Simulation summary

r2SCAN+rVV10 predicts that I4/mcm Pt3Ge(112) on F-43m SiGe(110) has a closest atomic contact across the interface of 2.29 angstrom and an interface dipole (ID) of 0.35 eV.
r2SCAN+rVV10 gives WC (10-11) (P-6m2) on top of Sb<sub>2</sub>Te<sub>2</sub>Se (0001) (R-3m) a closest atomic contact across the interface of 2.76 angstrom and an interface dipole (ID) of 0.05 eV.
r2SCAN+rVV10 gives HfW<sub>2</sub> (110) (Fd-3m) on top of Te (10-10) (P3<sub>1</sub>21) (remark: this method failed a lab check: work of separation) a work of separation W<sub>sep</sub> of 3.35 J m⁻².
r2SCAN with hybrid band edges gives amorphous Si2Y2O7 on GaN (remark: a learned potential made the glass) a VBO (barrier for holes from GaN into Si<sub>2</sub>Y<sub>2</sub>O<sub>7</sub>) of 1.526 eV.
r2SCAN+rVV10 gives PdCoO<sub>2</sub> (0001) (R-3m) on top of Pd<sub>4</sub>Se (110) (P-42<sub>1</sub>c) a work of separation W<sub>sep</sub> of 3.70 J m⁻², a closest atomic contact across the interface of 2.62 angstrom and a ΔΦ (PdCoO<sub>2</sub> relative to Pd<sub>4</sub>Se) of -0.24 eV.
r2SCAN+rVV10 gives CuCl (110) (F-43m) on top of ZnGeP<sub>2</sub> (110) (I-42d) an ideal work of separation of 1.10 J m⁻², a minimum atom–atom separation across the interface of 2.17 angstrom and an interfacial dipole step Δ<sub>dip</sub> of -0.09 eV.
r2SCAN+rVV10 gives Pd<sub>3</sub>B (010) (Pnma) on top of TiO<sub>2</sub> (110) (P4<sub>2</sub>/mnm) a closest atomic contact across the interface of 2.08 angstrom and an interface dipole (ID) of -0.82 eV.
HSE predicts that Se_Si substitutional defect at the interface between Al(001) and Si(001) (sheet concentration of 1.69×10¹⁴ atoms/cm²) (remark: an idealized interface; the same calculation in r2SCAN failed its lab check) has an n-SBH shift relative to the undoped interface of -0.45 eV.
a dielectric-dependent hybrid+SOC gives the Y<sub>0.5</sub>La<sub>0.5</sub>GaO<sub>3</sub>–BaGe<sub>0.5</sub>Ti<sub>0.5</sub>O<sub>3</sub> heterointerface grown on SrTiO<sub>3</sub>(001) (remark: this method failed a lab check: barrier for electrons) a conduction band offset E<sub>c</sub>(BaGe0.5Ti0.5O3) − E<sub>c</sub>(Y0.5La0.5GaO3) of -1.245 eV.
r2SCAN with HSE06 band edges gives ErH2 on CdSe(10-10) (remark: this method failed its lab check; 4f levels left out) a Schottky barrier to the conduction band of -0.48 eV and a Schottky barrier to the valence band of 1.90 eV.
r2SCAN+rVV10 gives P-4m2 AlGaAs2(100) [zincblende (110)] on R-3 NaBiO3(0001) a work of separation W<sub>sep</sub> of 0.22 J m⁻², a closest atomic contact across the interface of 2.85 angstrom and an interface dipole (ID) of 0.55 eV.
r2SCAN+rVV10 gives Fd-3m C(111) on Im-3m W(111) (remark: this method missed its lab check) a film's out-of-plane static permittivity of 5.88.
r2SCAN+rVV10 with HSE06 band edges gives Zr<sub>2</sub>N<sub>2</sub>S (0001) (P6<sub>3</sub>/mmc) covered by NbSb<sub>2</sub> (10-1) (C2/m) (remark: this method failed a lab check: a barrier's change between two metals on one substrate) a Schottky barrier to the conduction band of 0.12 eV and a Schottky barrier to the valence band of 1.31 eV.
r2SCAN+rVV10 gives a GaSe/MoSSe van der Waals heterostructure an interlayer binding energy per unit area of 14.53 meV/Å^2, a d<sub>interlayer</sub> of 3.576 angstrom and an interfacial dipole shift of -0.028 eV.
r2SCAN+rVV10 gives LaAlO<sub>3</sub> (11-20) (R-3c) (distorted by relaxation) on top of TiN (100) (Fm-3m) (remark: this method missed its lab check) an out-of-plane static dielectric constant of the film material (bulk value) of 24.9 and an electronic contribution to the film material's bulk dielectric constant along the normal of 4.45.
a dielectric-dependent hybrid+SOC gives the β-AlGaO<sub>3</sub>–β-Ga<sub>2</sub>O<sub>3</sub> heterointerface grown on β-AlGaO<sub>3</sub>(−201) (remark: this method failed a lab check: barrier for holes) a valence band offset E<sub>v</sub>(β-AlGaO<sub>3</sub>) − E<sub>v</sub>(β-Ga<sub>2</sub>O<sub>3</sub>) of -0.221 eV.